LaAcN2(10-1) surface (#8), atoms: as cut by r2SCAN+rVV10 → depth of the valence band maximum below the vacuum level in semilocal DFT 2.90 eV, EA (semi-local DFT) 2.04 eV
alpha-PbO2-type germanium(IV) oxide, (021) face by r2SCAN+rVV10 → depth of the valence band maximum below the vacuum level in semilocal DFT 8.79 eV, EA (semi-local DFT) 5.90 eV
HfNF (No. 59), (001) face by r2SCAN+rVV10 → depth of the valence band maximum below the vacuum level in semilocal DFT 5.55 eV, EA (semi-local DFT) 2.86 eV
Cd2GeS4 (I-42m), (101) surface by r2SCAN+rVV10 → depth of the valence band maximum below the vacuum level in semilocal DFT 6.77 eV, EA (semi-local DFT) 4.24 eV
forsterite (dimagnesium silicate) (No. 62), (100) face by r2SCAN+rVV10 → depth of the valence band maximum below the vacuum level in semilocal DFT 5.73 eV, EA (semi-local DFT) 0.06 eV
boron monoselenide (No. 194), (0001) face by r2SCAN+rVV10 → depth of the valence band maximum below the vacuum level in semilocal DFT 4.94 eV, EA (semi-local DFT) 3.42 eV
thallic chloride (No. 58), (013) face by r2SCAN+rVV10 → depth of the valence band maximum below the vacuum level in semilocal DFT 8.32 eV, EA (semi-local DFT) 6.61 eV
DyLiO$_2$ (No. 166), (10$\bar{1}$4) face, against: CdTe by r2SCAN+rVV10 (remark: the crystal distorts in a learned potential; 4f levels left out) → depth of the valence band maximum below the vacuum level in semilocal DFT 5.10 eV, EA (semi-local DFT) 0.22 eV
Ni$_4$Se$_5$O$_{19}$ (No. 38), (100) face by r2SCAN+U+rVV10 (remark: a learned potential puts a cut that couldn't be used 0.12 J/m² lower) → depth of the valence band maximum below the vacuum level in semilocal DFT 8.29 eV, EA (semi-local DFT) 5.29 eV
La2O2(CN2) (P-3m1), (10-11) surface by r2SCAN+rVV10 → depth of the valence band maximum below the vacuum level in semilocal DFT 5.42 eV, EA (semi-local DFT) 1.36 eV
GeSi$_{17}$C$_{18}$ (No. 6), (010) face, against: Si by r2SCAN+rVV10 → depth of the valence band maximum below the vacuum level in semilocal DFT 5.94 eV, EA (semi-local DFT) 3.47 eV
SbO$_5$As (No. 19), (010) face, atoms: as cut by r2SCAN+rVV10 → depth of the valence band maximum below the vacuum level in semilocal DFT 8.55 eV, EA (semi-local DFT) 5.65 eV
ScHo$_3$Li$_4$Te$_8$ (No. 166), (01$\bar{1}$2) face, against: TiO2 by r2SCAN+rVV10 (remark: 4f levels left out) → depth of the valence band maximum below the vacuum level in semilocal DFT 4.90 eV, EA (semi-local DFT) 3.89 eV
InAlF6 (R-3), (01-12) surface by r2SCAN+rVV10 (remark: about 0.4 eV less on a face of like energy) → depth of the valence band maximum below the vacuum level in semilocal DFT 11.29 eV, EA (semi-local DFT) 5.05 eV
SiBAsO6 (C2), (100) surface, against: CdTe by r2SCAN+rVV10 → depth of the valence band maximum below the vacuum level in semilocal DFT 9.86 eV, EA (semi-local DFT) 4.73 eV
TlInB$_2$O$_6$ (No. 148), (10$\bar{1}$4) face by r2SCAN+rVV10 → depth of the valence band maximum below the vacuum level in semilocal DFT 7.45 eV, EA (semi-local DFT) 5.27 eV
V2W2MoO14 (Pmmn), (001) surface by r2SCAN+rVV10 (remark: the crystal distorts in a learned potential) → depth of the valence band maximum below the vacuum level in semilocal DFT 8.11 eV, EA (semi-local DFT) 7.07 eV
TiNiF$_8$ (No. 44), (100) face by r2SCAN+rVV10 (remark: the crystal distorts in a learned potential) → depth of the valence band maximum below the vacuum level in semilocal DFT 10.76 eV, EA (semi-local DFT) 9.33 eV
CsGaAl2As2Te2 (I-4m2), (100) surface by r2SCAN+rVV10 → depth of the valence band maximum below the vacuum level in semilocal DFT 4.36 eV, EA (semi-local DFT) 3.03 eV
PbF3 (R-3), (2-1-16) surface by r2SCAN+rVV10 → depth of the valence band maximum below the vacuum level in semilocal DFT 8.21 eV, EA (semi-local DFT) 5.25 eV
stannous telluride (No. 87), (100) face by r2SCAN+rVV10 → depth of the valence band maximum below the vacuum level in semilocal DFT 4.56 eV, EA (semi-local DFT) 3.92 eV; vs expt.: SnTe (cubic, Fm-3m): electron affinity 4.5 eV (298 K)
Ti$_2$SrRa$_2$O$_7$ (No. 139), (001) face by DFT (r2SCAN) → depth of the valence band maximum below the vacuum level in semilocal DFT 2.98 eV, EA (semi-local DFT) 0.65 eV
Na$_6$CaS$_4$O$_{16}$ (No. 5), (001) face by r2SCAN+rVV10 (remark: from the mean of two faces 0.5 eV apart) → depth of the valence band maximum below the vacuum level in semilocal DFT 7.67 eV, EA (semi-local DFT) 1.62 eV
KMgAs (P4/nmm), (001) surface by r2SCAN+rVV10 → depth of the valence band maximum below the vacuum level in semilocal DFT 2.11 eV, EA (semi-local DFT) 0.04 eV
GaAl3Ge4As4O24 (Cmm2), (110) surface by r2SCAN+rVV10 → depth of the valence band maximum below the vacuum level in semilocal DFT 8.61 eV, EA (semi-local DFT) 6.10 eV
AlLiGe$_2$Se$_4$ (No. 14), (010) face, against: water by r2SCAN+rVV10 → depth of the valence band maximum below the vacuum level in semilocal DFT 5.59 eV, EA (semi-local DFT) 3.64 eV
InBiF$_8$ (No. 65), (010) face by r2SCAN+rVV10 → depth of the valence band maximum below the vacuum level in semilocal DFT 10.26 eV, EA (semi-local DFT) 8.49 eV
HgSb2O6 (P-31m), (0001) surface by r2SCAN+rVV10 → depth of the valence band maximum below the vacuum level in semilocal DFT 7.52 eV, EA (semi-local DFT) 6.35 eV
MgNa$_2$B$_4$C$_4$ (No. 13), (100) face by r2SCAN+rVV10 → depth of the valence band maximum below the vacuum level in semilocal DFT 3.16 eV, EA (semi-local DFT) 1.90 eV
CuLiSiS$_3$ (No. 4), (100) face, against: water by r2SCAN+rVV10 → depth of the valence band maximum below the vacuum level in semilocal DFT 5.12 eV, EA (semi-local DFT) 2.95 eV
LiBaTeF (P4/nmm), (102) surface by r2SCAN+rVV10 → depth of the valence band maximum below the vacuum level in semilocal DFT 4.56 eV, EA (semi-local DFT) 1.52 eV
GaTi4Ge2SbO16 (Pmma), (001) surface by r2SCAN+rVV10 → depth of the valence band maximum below the vacuum level in semilocal DFT 7.88 eV, EA (semi-local DFT) 7.50 eV